DFT results

amorphous InGaZnO4, O atom (neighbours Ga at 2.01 Å (which has 5 O), Ga at 2.02 Å (6 O), In at 2.15 Å (6 O), Zn at 2.18 Å (4 O); 2.83 Å from the defect) at an O vacancy holding one H (charge 0; as H on metal; the missing O was bonded to 1 In, 1 Ga and 1 Zn; nearest metals Ga at 1.9 Å, Zn at 1.9 Å, In at 2.5 Å, Ga at 2.6 Å and In at 2.9 Å) by LAK on r2SCAN geometries (remark: not checked against measurements; a learned potential made the glass; it may ionize in a larger cell; this form is never the stable one in HSE06) -> ¹⁷O isotropic hyperfine coupling constant -63.1 MHz, ¹⁷O hyperfine principal value (smallest in magnitude) -53.1 MHz, ¹⁷O hyperfine principal value (intermediate in magnitude) -53.2 MHz, oxygen-17 principal hyperfine parameter A of largest magnitude -83.0 MHz
amorphous gallium zinc oxide with an atomic Ga:Zn ratio of 1:5, O atom (neighbours Zn at 1.93 Å (which has 4 O), Zn at 1.96 Å (3 O), Zn at 2.03 Å (4 O), Zn at 2.05 Å (4 O); 3.23 Å from the defect) at an O vacancy holding one H (charge 0; as H on metal; the missing O was bonded to 4 Zn; nearest metals Zn at 1.9 Å, Zn at 1.9 Å, Zn at 2.2 Å, Zn at 2.7 Å and Zn at 2.9 Å) by LAK on r2SCAN geometries (remark: not checked against measurements; a learned potential made the glass; it may ionize in a larger cell; this form is never the stable one in HSE06) -> ¹⁷O isotropic hyperfine coupling constant -48.6 MHz, ¹⁷O hyperfine principal value (smallest in magnitude) -40.7 MHz, ¹⁷O hyperfine principal value (intermediate in magnitude) -41.0 MHz, oxygen-17 principal hyperfine parameter A of largest magnitude -64.2 MHz